DFT results

PBE0 gives BaSrF4 (P4/mmm) (remark: doubtful: it includes the strain energy of another functional's geometry) a formation energy referenced to the Fm-3m phases of BaF2 and SrF2 of 15.08 meV atom⁻¹.